Calculated properties

| crystal | space group | case | theory | remark | result |
|---|---|---|---|---|---|
| hydroxylated hexagonal La2O3(0001), with 10.0 OH per nm² | - | C atom (in C6H19N3OTa; bonded to 3 H and N; one of 6 alike) of the adsorbed product of the step O-Ta(NMe2)4* + H2O → O-Ta(NMe2)3(OH)* + HNMe2 (earlier: Ta(NMe2)5 binds at O-H and loses NMe2 as HNMe2), coverage 0.83 per nm² | r2SCAN on r2SCAN+rVV10 geometries | one of several forms of this termination; the surface is metastable, as it has a lower form; the product may have lower forms | initial-state Bader charge of C (no core hole) 0.38 e; range of initial-state C 1s core-level shifts among like atoms (max − min) 0.50 eV |
| aminated (001) surface of monoclinic HfO₂ with 3.8 bridging NH₂ and 3.8 bridging OH groups per nm² | - | C atom (in C4F5; bonded to 2 F and C; C-F 1.32 to 1.33 Å, C-C 1.34 Å) of reacted hexafluorobutadiene (split into C4F5 (on O) and F (on Hf)), adsorption density 0.95 nm⁻² | PBEsol ΔSCF on r2SCAN+rVV10 geometries | its lab check passed, but had no case like this; the surface is metastable, as it has a lower form; other products may be lower | binding energy E_b of the carbon 1s level with respect to the vacuum level of the surface without adsorbates (calibrated to one measured line) 293.12 eV |
| O_3≡Ge• center near the Ge(001)/nitrided GeO₂ interface | - | 5.1 Å into the amorphous GeO2 from interface 1, total charge 0, reaction: Ge• + HF → Ge-F + H | DFT-HSE06 | one path at one site in one model; the released atom ends up bonded, not free; an end point may not be fully relaxed; more than one step, with one saddle converged; not checked against measurements | transition-state energy, E_TS, with the bare neutral dangling bond and HF in the gas phase as the energy zero 1.53 eV |
| bilayer of BP on MoSSe in AbA Ba stacking (sites lettered from the bottom, anions upper case, MoSSe as Se-Mo-S from the bottom) | - | site order bottom to top, uppercase = anion, coherently strained layers | rev-vdW-DF2 | not checked against measurements | valence band edge E_v relative to the vacuum above the top surface -5.338 eV; conduction-band minimum (CBM) measured from the upper-surface vacuum level -4.395 eV |
| decomposition of surface-bound CH₃CH₂OH to surface-bound CH₃CHOH and H on Ru(0001) with 2.9 coadsorbed PF₃ per nm² | - | 1.02 nm² surface supercell | harmonic transition-state theory on RPBE//rev-vdW-DF2 | - | log10(k_1/s⁻¹), forward step, T = 200 °C 5.1; log10(k_1/s⁻¹), forward step, T = 300 °C 6.4; log10(k_1/s⁻¹), forward step, T = 400 °C 7.3; log10 of the backward rate constant in site⁻¹ s⁻¹ at 300 °C and unit coverages 7.2 |
| F-decorated V_N near the interface between Si₃N₄ and the polar Al₀.₂₅Ga₀.₇₅N surfaces | - | in Al₀.₂₅Ga₀.₇₅N, 3.9 Å from the metal-polar Al₀.₂₅Ga₀.₇₅N(0001)/Si₃N₄ interface (no. 1) | DFT-r2SCAN | one site in one model; not checked against measurements | F binding energy (positive if bound) relative to interstitial F 6.0 Å into Al₀.₂₅Ga₀.₇₅N, Fermi level at the Al₀.₂₅Ga₀.₇₅N VBM 6.22 eV; binding energy (positive if bound) relative to interstitial F 6.0 Å into the Al₀.₂₅Ga₀.₇₅N, Fermi level at mid-gap of Al₀.₂₅Ga₀.₇₅N 3.47 eV; E_bind(F) w.r.t. F_i 6.0 Å into Al₀.₂₅Ga₀.₇₅N, positive if bound, E_F at CBM(Al₀.₂₅Ga₀.₇₅N) 1.47 eV |
| InN(0001̄) surface with hydrogen adatoms | - | reaction SiH4(g) + H* → SiH3* + H2(g) (exchange with a surface group; the molecule's H atom bonds to the surface group's H atom, and the rest of the molecule stays on the surface) at a surface N atom, 0.75 ML H coverage, 1.30 nm² surface cell | transition-state theory on r2SCAN+rVV10 | not checked against measurements | decadic logarithm of the rate per available site in 1/s, from the gas phase over the barrier, at 1 Torr and 400 °C 2.4; decadic logarithm of the rate per available site in 1/s, from the gas phase over the barrier, at 1 Torr and 550 °C 2.5; decadic logarithm of the rate per available site in 1/s, from the gas phase over the barrier, at 1 Torr and 700 °C 2.6; log₁₀ of the first-order rate constant for reaction from the adsorbed state, in s⁻¹, at 400 °C 8.5; log₁₀ of the first-order rate constant for reaction from the adsorbed state, in s⁻¹, at 550 °C 9.5; log₁₀ of the first-order rate constant for reaction from the adsorbed state, in s⁻¹, at 700 °C 10.1 |
| β-gallia | - | (V_O + In_Ga) complex, charge +1, spin 1/2, on the Ga site with 4 O at a mean 1.84 Å and the O site with 3 Ga at a mean 1.91 Å, about Cs symmetry, nucleus: In with 3 O at 2.05 to 2.07 Å, part of the defect and with the most spin | DFT-HSE06 | this charge is never the stable one; the isotropic part lacks core polarization | A_iso(¹¹⁵In) 4599 MHz; ¹¹⁵In anisotropic HF coupling A_aniso (A∥ = A_iso + 2A_aniso) 120 MHz |
| β-Si3N4(0001) with 6.0 NH2 and 6.0 NH per nm² | - | band of the bend of NH bonded to two Si (mixed with the antisymmetric Si-N stretch of NH bonded to two Si; one mode per cell) at the reacting site after the step N-H* + Hf(OMe)4 → N-Hf(OMe)3* + MeOH, 1.5 nm² cell | DFT-PBEsol | not checked against measurements; the product may have lower forms; rough, from few k-points | in-plane IR intensity per cell (x + y) 160 km/mol |
| hydroxylated wurtzite ZnO(0001), with 5.6 bridging OH per nm² | - | surface Zn atom (bonded to 3 O, and to O of the adsorbate; 1.2 Å below the adsorbate-free surface's top heavy atom) beside reacted iPrOH (split into C3H7O (on Zn) and H (on O)), coverage 0.92 per nm² | HSE06 ΔSCF on r2SCAN+rVV10 geometries | the slab has an unscreened polarization field; the slab's own field lowers the top's lines by roughly 0.2 eV against the substrate's; its calibration, in a metal, may not carry over; other products may be lower | binding energy E_b of the zinc 2p3/2 level with respect to the vacuum level of the surface without adsorbates (calibrated to one measured line) 1024.24 eV |
| rutile germanium oxide | P4₂/mnm | Ag_Ge center, spin magnetic moments of 0 and 1 μB in charge states +1 and 0, respectively, metastable in charge state +1 | DD-r2SCAN | such values missed their lab check | lattice relaxation energy in charge state +1, starting from the relaxed structure of charge state 0 0.90 eV; Huang–Rhys factor for lattice relaxation after the charge-state change 0 → +1, evaluated in charge state +1 13; effective vibrational energy ħΩ of the charge +1 state along the +1/0 configuration coordinate 63 meV; lattice relaxation energy in charge state 0, starting from the relaxed structure of charge state +1 0.98 eV; Huang–Rhys factor for lattice relaxation after the charge-state change +1 → 0, evaluated in charge state 0 14; effective vibrational energy ħΩ of the charge 0 state along the +1/0 configuration coordinate 66 meV |
| monoclinic zirconium oxide | - | (Ge_Zr + C_O) complex, charge -1, spin 1/2, on the O site with 4 Zr at a mean 2.21 Å, about C1 symmetry, nucleus: Zr with 6 O at 2.05 to 2.30 Å and 1 C at 2.37 Å, 2.37 Å from the atom with the most spin | r2SCAN on HSE06 geometries | this charge is never the stable one; the isotropic part lacks core polarization; in a test radical the isotropic part was over 25% off the all-electron value | b(⁹¹Zr) (axial hf coupling, A∥ = a + 2b) -12.5 MHz |
| thermal atomic layer deposition of rhodium from Rh(cod)Cp and O₃ on the Rh(100) surface | - | doses: 10 Pa for 2 s then 100 Pa for 10 s, with 5 s purges, cod: 1,5-cyclooctadiene | a mean-field microkinetic model on optB88-vdW//rev-vdW-DF2 (worse than guessing on published processes) | this model missed its lab check; the model has no sink for the precursor's carbon, so any that stays limits growth; no sign that the precursor is stable; saturation is unsure, as dense layers rebuild the surface | maximum deposition temperature within the ALD window, scanned from 50 to 400 °C 400 °C |
| regular O atom (as a self-trapping site) near the interface of SiO2 on the polar faces of 4H-SiC | - | 1.0 Å into the amorphous SiO₂ from interface 1, the Si face (0001) of 4H-SiC against SiO₂, site bonded to 2 Si | DFT-HSE06 | one site in one model; shallow levels aren't counted | charge state of lowest formation energy for E_F from E_v to E_c of 4H-SiC 0.00 e |
| 4H-silicon carbide | - | (Si_C + Mg_Si) complex, on the quasi-cubic site of C and the quasi-cubic site of Si, net spin 0 μB at charge 0 and 1 μB at charge -1 | HISS | such barriers missed their lab check, and real ones can be far lower | height of the crossing point above the initial-state minimum in the configuration coordinate diagram, electron capture at q = 0 1.66 eV; nonradiative electron capture barrier in the Marcus approximation, charge state 0 before capture 1.71 eV; height of the crossing point above the initial-state minimum in the configuration coordinate diagram, hole capture at q = -1 1.49 eV; activation barrier for capture of a hole at charge -1, Marcus model 0.94 eV |
| isolated Co adatom on Ta(110) with 25% Ga in the top layer | - | - | RPBE | not checked against measurements; the added element's arrangement is assumed | hopping diffusion barrier E_hop along the lowest-barrier direction 0.933 eV; exchange-mechanism migration barrier of the adatom at the surface 0.605 eV |